1. bare Ru(0001), reaction Ru(tmm)(CO)3 → Ru(tmm)(CO)2* + CO* (Ru(tmm)(CO)3 = tricarbonyl(trimethylenemethane)ruthenium) at a full inhibitor layer of imidazole (bound by imidazole → C3H3N2* + ½ H2; 4.4 per nm²), less one molecule per cell,, 1.57 nm² cell: r2SCAN+rVV10 (remark: the inhibitors move aside, over an unknown barrier) atoms-in-molecules (AIM) charge of the reacting C atom at the transition state 0.64 e
2. Si(100)-(2×1), with one H on each dimer atom, carrying the product of Si-H* + Ru(cymene)(chd) → Si-Ru(cymene)(chd·H)*, reaction Ru(cymene)(chd·H)* + H2 → Ru(chd·H)(H2)* + cymene (with further changes of bonds), surface cell area 1.18 nm²: optB88-vdW//r2SCAN+rVV10 (remark: not checked against measurements; a lower path may exist; the precursor's own reaction is doubtful) Ea from the adsorbed state 1.10 eV, ETS − E(separated reactants) 0.99 eV
3. bare W(110), reaction HfCpCl3 → C5H4Cl3Hf* + H* (by C-H scission; HfCpCl3 = trichloro(cyclopentadienyl)hafnium) at a full inhibitor layer of butanethiol (bound by BuSH → C4H9S* + ½ H2; 6.1 per nm²), 1.48 nm² cell, gas at 10 Pa: transition-state theory on optB88-vdW//r2SCAN+rVV10 (remark: not checked against measurements; from a constrained structure, not a true saddle; the final products' energy is unknown; the inhibitors move aside, over an unknown barrier; with estimated vibrations) log10(r_net / s⁻¹) per site at 150 °C, competing reactions neglected -64.1, log10(r_net / s⁻¹) per site at 250 °C, competing reactions neglected -52.2, log10(r_net / s⁻¹) per site at 350 °C, competing reactions neglected -44.1
4. a-SiO2 (4.1 OH/nm²), reaction O-H* + Ta(NtBu)(NMe2)3 → O-Ta(NtBu)(NMe2)2* + HNMe2 (Ta(NtBu)(NMe2)3 = (tert-butylimido)tris(dimethylamido)tantalum) at a full inhibitor layer of (dimethylamino)trimethylsilane (bound by SiMe3(NMe2) + H* → SiC3H9* + C2H7N; 2.8 per nm²), less one molecule per cell,, surface cell area 1.45 nm², p = 10 Pa: transition-state theory on optB88-vdW//r2SCAN+rVV10 (remark: not checked against measurements; includes a rearrangement of the surface; one patch of a glass that a learned potential made; the slab has a lower form; with estimated vibrations) log10 of the backward rate constant (s⁻¹) at 250 °C 6.5, log10 of the reactive uptake coefficient at 250 °C 0.0